Computed values

formula, case, method, remark, result
BPSG with an atomic ratio B:P:Si = 3:2:14 (modeled as Si28B6P4O75), "one He atom, at one cell's bottleneck, in a ring of 5 Si, 1 B, 1 P and 7 O atoms, centred 2.16 Å from the nearest atom of the undisturbed glass, closest contact He to O 2.31 Å", r²SCAN+rVV10, not checked against measurements; the glass is a bond-switching model, "permeation energy barrier ΔE_perm (top of the easiest pathway through the glass, with the free gas as zero) 0.17 eV; migration barrier from the lowest-energy site to the highest saddle point on the most favorable path through the glass 0.21 eV; permeation-barrier zero-point correction ΔE_ZPE 0.04 eV"
a-SiN:H with 20 at.% H (Si44N62H26 model), "one CH4 molecule, at one cell's bottleneck, in a ring of 9 Si and 9 N atoms, centred 1.72 Å from the nearest atom of the undisturbed glass, closest contact H to H 1.74 Å", r²SCAN on r²SCAN+rVV10 geometries, not checked against measurements; the glass is a bond-switching model, "permeation energy barrier ΔE_perm (top of the easiest pathway through the glass, with the free gas as zero) 2.01 eV; migration barrier from the lowest-energy site to the highest saddle point on the most favorable path through the glass 2.13 eV"
a-Si4O5N2, "one HCl molecule, at one cell's bottleneck, in a ring of 7 Si, 3 N and 4 O atoms, centred 2.23 Å from the nearest atom of the undisturbed glass, closest contact H to O 1.62 Å", r²SCAN on r²SCAN+rVV10 geometries, "not checked against measurements; a learned potential made the glass; for the intact gas, which may also react with the glass; the top is approximate, as no saddle converged", "permeation energy barrier ΔE_perm (top of the easiest pathway through the glass, with the free gas as zero) 1.63 eV; migration barrier from the lowest-energy site to the highest saddle point on the most favorable path through the glass 1.54 eV"
bridged organosilica glass (SiCOH) with 25% CH2 and 75% O bridges (simulated as Si32C16O48H32), "one H2O molecule, at one cell's bottleneck, in a ring of 9 Si, 3 C and 6 O atoms, centred 0.74 Å from the nearest atom of the undisturbed glass, closest contact H to H 1.85 Å", rev-vdW-DF2 on r²SCAN+rVV10 geometries, not checked against measurements; the glass is a bond-switching model, "permeation energy barrier ΔE_perm (top of the easiest pathway through the glass, with the free gas as zero) 0.45 eV; migration barrier from the lowest-energy site to the highest saddle point on the most favorable path through the glass 0.96 eV"
a-Al3O3N, "one H2 molecule, at one cell's bottleneck, in a ring of 4 Al and 4 O atoms, centred 1.89 Å from the nearest atom of the undisturbed glass, closest contact H to O 1.96 Å", PBE0-D3(BJ) on r²SCAN+rVV10 geometries, "not checked against measurements; a learned potential made the glass; bonds of the glass change; for the intact gas, which may also react with the glass", "permeation energy barrier ΔE_perm (top of the easiest pathway through the glass, with the free gas as zero) 2.24 eV; migration barrier from the lowest-energy site to the highest saddle point on the most favorable path through the glass 1.99 eV"
amorphous SiOCN with 11% H (modelled as Si40O40N18C10H14), "one triplet O2 molecule, at one cell's bottleneck, in a ring of 10 Si, 4 C and 6 O atoms, centred 1.34 Å from the nearest atom of the undisturbed glass, closest contact O to H 2.14 Å", PBE0-D3(BJ) on r²SCAN+rVV10 geometries, not checked against measurements; the glass is a bond-switching model; the search can miss sites where the gas takes an electron or reacts; the barrier is only a lower bound for its path, "permeation energy barrier ΔE_perm (top of the easiest pathway through the glass, with the free gas as zero) 0.61 eV; migration barrier from the lowest-energy site to the highest saddle point on the most favorable path through the glass 0.87 eV"
low-density a-SiO2, "one Kr atom, at one cell's bottleneck, in a ring of 8 Si and 8 O atoms, centred 2.72 Å from the nearest atom of the undisturbed glass, closest contact Kr to O 2.95 Å", rev-vdW-DF2 on r²SCAN+rVV10 geometries, not checked against measurements; the glass is a bond-switching model, "permeation energy barrier ΔE_perm (top of the easiest pathway through the glass, with the free gas as zero) 0.23 eV; migration barrier from the lowest-energy site to the highest saddle point on the most favorable path through the glass 0.53 eV"
amorphous SiO2 with one OH group per six Si atoms (Si36O75H6 model), "one Ar atom, at one cell's bottleneck, in a ring of 12 Si and 12 O atoms, centred 2.28 Å from the nearest atom of the undisturbed glass, closest contact Ar to O 2.77 Å", r²SCAN+rVV10, not checked against measurements; the glass is a bond-switching model, "permeation energy barrier ΔE_perm (top of the easiest pathway through the glass, with the free gas as zero) 0.39 eV; migration barrier from the lowest-energy site to the highest saddle point on the most favorable path through the glass 0.69 eV; permeation-barrier zero-point correction ΔE_ZPE 0.02 eV"